First-principles data

* AuTl2SbSe4 (space group I-42m, no. 121): r2SCAN+rVV10 density 7.91 g/cm³, energy above competing phases 120 meV/atom, cohesive energy 2.96 eV/atom